First-principles data

- MgO (space group Fm-3m), interstitial C, charge +4: DFT-PBEsol onsite force constant Φ_ii of the carbon atom along any direction 38.4 eV/Å²